{"formula": "MgCd2Zn4O7", "sg": "No. 8", "case": "neutral Vac_{Cd} (site 2 of 2), 42-atom cell", "xc": "DFT (LDA)", "net spin moment of the cell [μB]": 0.000, "largest spin moment on one atom [μB]": 0.000}